Simulation summary

We ran rev-vdW-DF2 on BrCCl$_3$ [R3m] and found that its crystal density is 2.31 g/cm3 and its signed distance to the hull of all other phases (positive above) is 83 meV per atom.

We ran r2SCAN+rVV10, with polar phonons by Feynman's polaron on CsCu3S2 [P-3m1] and found that its electron large-polaron effective mass is 0.537 m_0 and its Fröhlich polaron mass for holes is 1.080 m_0.

We ran r2SCAN+rVV10 on ClCuSeTe [P2$_1$/c] and found that its magnetic moment is 0.00 μB per atom.

We ran Boltzmann equation in r2SCAN on CdGe(PO4)2 [C2/m] (temperature: 300) and found that its average κ$_L$ at room temperature (BTE, r2SCAN) is 4.00 W/(m K).

When Li2CuAl3 [R-3m] is calculated with a learned potential, which relaxed it where DFT didn't, the relaxed volume (MLIP only) is 16.22 Å³ per atom, the MLIP formation energy of the MLIP-relaxed structure is -0.119 eV/atom and the MLIP E$_{hull}$ (MLIP-relaxed structure) is 88 meV per atom.

When AgBr$_2$CuHgI$_2$ [C2] is calculated with DD-r2SCANH with spin-orbit coupling, the E$_g$^dir − E$_g$ (DD-r2SCANH) is 0.00 eV.

When B$_2$CaNa$_2$O$_5$ [C2] is calculated with r2SCAN, the magnetic moment is 0.00 μB per atom.

We ran r2SCAN+rVV10 on AlKO$_4$Si [P31c] (remark: without LO-TO splitting) and found that its maximum zone-center phonon frequency (no LO-TO splitting) is 1126 cm-1.

When Ni$_3$Pb$_2$S$_2$ [R-3m] is calculated with r2SCAN, the magnetic moment is 0.00 μB per atom.

When As$_2$Cd$_2$Pb [P-3m1] is calculated with r2SCAN+rVV10, the mean atomic volume is 25.0 Å³ per atom.

We ran r2SCAN on CCl$_4$Ti$_4$ [P-3m1] and found that its flat-surface absorptance averaged over the solar spectrum is 62 %, its plasmonic figure of merit −ε′/ε″ at 633 nm is 0.00, its reflectivity at 633 nm is 34 % and its T$_{vis}$ (daylight, 10 nm thick film) is 39 %.

When RbNbCl6 [F-43m] is calculated with r2SCAN+rVV10, the magnetic moment is 0.00 μB per atom.

We ran PBEsol on La$_2$Ru$_3$U [P6$_3$/mmc] and found that its formation energy from the elements is -0.37 eV/atom.

When GaS$_2$Sc [R-3m] is calculated with r2SCAN, the magnetic moment is 0.00 μB per atom.

When CN$_4$Ti$_2$ [P-3m1] is calculated with HSE06, the computed smallest direct band-gap energy E$_g$,dir is 2.62 eV.

When Ho3O4Cl [C2/m] is calculated with r2SCAN+D4, the crystal density is 8.04 g/cm3.

When Rb2SbF5 [Cmcm] is calculated with r2SCAN, of the electrons alone, at long wavelengths, the n is 1.524 and the birefringence is 0.052.

When AgAlCl4 [I-4] is calculated with r2SCAN+rVV10, the mean atomic volume is 26.6 Å³ per atom.

We ran r2SCAN+rVV10 on scheelite-type O$_4$PbW [I4$_1$/a] and found that its crystal density is 8.52 g/cm3, its signed distance to the hull of all other phases (positive above) is -74 meV per atom and its cohesive energy is 5.92 eV/atom. Experiment gives it a density of 8.23 g/cm³ (scheelite, single crystal, X-ray density, X-ray diffraction).

When Ta2H7SiAs3O18 [P1] is calculated with r2SCAN, the formation energy from the elements is -1.76 eV/atom.

We ran r2SCAN on LiNa$_2$Sn$_3$ [I4$_1$/amd] and found that its computed VBM–CBM gap is 0.00 eV.

We ran the Wannier-Mott model (on r2SCAN's masses and permittivity) on KIn5S8 [C2/m] and found that its Wannier exciton Bohr radius a$_X$ is 19.8 Å and its excitonic binding energy E$_B$ from the Mott–Wannier model is 0.059 eV.

When antifluorite K$_2$Se is calculated with r2SCAN, the computed Kane energy at the minimum direct band gap is 4.82 eV.

We ran r2SCAN+rVV10 on anatase-type O$_2$Zr and found that its crystal density is 4.78 g/cm3, its signed distance to the hull of all other phases (positive above) is 76 meV per atom and its cohesive energy is 7.62 eV/atom. As measured, O2Zr (phase not stated) has a density of 5.68 g/cm³ (powder, 298 K) and a cohesive energy of 7.7 eV per atom (heat of atomization, solid oxide).